Computed values

Formula; Space group; Case; Functional; Result
Cs3Sb3O8; C2; treated as non-magnetic; r²SCAN; "density 4.99 g cm⁻³; cohesion energy 3.81 eV/atom"
Mg2TiNbO5N; Pbca; -; r²SCAN; "density 4.33 g cm⁻³; energy above the convex hull of competing phases 46 meV per atom; cohesion energy 6.12 eV/atom"